First-principles data

| compound | symmetry | case | theory | remark | result | experiment |
|---|---|---|---|---|---|---|
| orthorhombic ordered Sn₀.₅Si₀.₅HfO₄ | Pmmm, No. 47 | - | PBE | - | transverse speed of sound in a polycrystal 3.604 km/s; elastic Debye temperature 528.9 K | - |
| monoclinic ordered Al₀.₄In₀.₆P₀.₆Sb₀.₄ | Cm, No. 8 | - | HSE06 | - | calculated band gap 1.25 eV | - |
| ZrTi3O8 | Pm | V substituting for Ti (site 1 of 3), 1 in 6 | PBE | - | net spin moment of the cell 1 μB; largest spin moment on one atom 0.970 μB | - |
| TiAu | - | (110) film, about 7 Å thick, with Pt for the outermost Au | PBE | - | density of states within about 0.2 eV of the Fermi level 1.115 states/eV per atom; spin polarisation near the Fermi level 20.46 %; largest spin moment on one atom 0.468 μB | - |
| BP | P-6m2 | neutral B-on-P antisite (site 2 of 2), 36-atom cell | rev-vdW-DF2 | - | mean outward shift of the defect site's first shell of neighbours -0.123 Å; largest shift of a host atom 0.123 Å | - |
| rhombohedral GeBiTe₂ (11-20) surface | R-3m, No. 166 | 6.2 Å thick layer | BLYP | doubtful: it includes the strain energy of another functional's geometry | surface energy 0.08 J/m2 | - |
| hexagonal GeC | P6₃/mmc, No. 194 | free-standing 2D crystal, thickness 1 layer | rSCAN | - | electron affinity 2.75 eV | - |
| triclinic ordered Mg₀.₇₅Zn₀.₂₅Se₀.₇₅Te₀.₂₅ | P1, No. 1 | - | PBE | doubtful: it includes the strain energy of another functional's geometry | formation energy -1.00 eV/atom | - |
| MgZnSi2O6 | R3 | V substituting for Si (site 1 of 2), 7.14% V | PBEsol | - | lattice constant a 4.772 Å; lattice constant c 13.70 Å; mean distance from the doped site to its 6 nearest neighbours 1.911 Å; change in volume per atom 0.875 % | - |
| KMgBi | P4/nmm | (100) surface, 7.3 Å film | r2SCAN | - | ionization energy 3.69 eV | - |
| trigonal PtSeTe | P3m1, No. 156 | free-standing 2D crystal, 2L | PBEsol | - | density of states within about 0.2 eV of the Fermi level 0.227 states/eV per atom | - |
| tetragonal ZnPb₃O₄ | P4mm, No. 99 | - | HSE06@PBE | - | calculated widest gap near the Fermi level 2.347 eV; calculated gap between filled and empty levels 2.347 eV | - |
| layered LiCoO2 | R-3m | under +2% of biaxial strain in the (0001) plane | PBE | - | lattice constant a 2.905 Å; lattice constant c 13.86 Å | unstrained LiCoO2 (layered R-3m): a = 2.813, c = 14.042 Å (polycrystal, powder XRD Rietveld) |
| schafarzikite-type ZnSb₂O₄ | - | neutral point defect V(O) (next to 2 Sb and 1 Zn), relative to the pure elements, supercell of 28 atoms | SevenNet-0 (machine-learned potential) | - | formation energy 3.38 eV | - |
| rhombohedral ordered Sc₀.₅Al₀.₅N (11-20) surface | R-3m, No. 166 | 4.5 Å thick layer | PBEsol | - | electron affinity 3.47 eV | - |
| WMo2S4Se2 | P3m1 | neutral Mo vacancy (next to 6 S), 36-atom cell, from the pure elements | PET-OMat-S (machine-learned potential) | doubtful: it includes the strain energy of another functional's geometry | formation energy 6.25 eV | - |
| orthorhombic BaPbSn₂O₆ | Pmm2, No. 25 | - | PBEsol | - | volume 14.4 Å³/atom | - |
| trigonal ordered GaAs₀.₅Sb₀.₅ (11-20) surface | P3m1, No. 156 | 8.4 Å thick layer | PET-OMAD-S+D3(BJ) (machine-learned potential) | - | surface energy 0.74 J/m2 | - |
| Al2HfMoO8 | Cm | - | WC | - | mean electron effective mass 1.97 m_e | - |
| cubic ordered Cd₀.₇₅Zn₀.₂₅S | P-43m, No. 215 | neutral point defect Cdᵢ, simulation box of 32 atoms | HSE06@PBE | - | calculated widest gap near the Fermi level 1.377 eV; calculated gap between filled and empty levels 1.377 eV | - |
| HfTaSe4 | - | Bi substituting for Se (next to 2 Hf and 1 Ta) in a sheet, 4.17% Bi | PBE | - | height between the outermost atoms 3.768 Å; mean distance from the doped site to its 3 nearest neighbours 2.994 Å; change in area per atom 0.046 % | - |
| orthorhombic TiGeSi | F222, No. 22 | point defect Ga(Si), 1 out of 12 | r2SCAN | - | density of states within about 0.4 eV of the Fermi level 0.366 states/eV per atom | - |
| orthorhombic Ta₃Mo₂ (010) surface | Fmmm, No. 69 | 4.6 Å thick layer | PBEsol | - | mean distance to the nearest neighbour 2.637 Å; distance between the film's outermost nuclei 2.264 Å; shortest distance between two atoms 2.499 Å | - |
| zinc-blende AlP (110) surface | - | 17.5 Å thick layer | HSE06@PBE | - | calculated band gap 1.89 eV | bulk AlP (zincblende, F-43m): band gap = 2.4 eV (indirect) |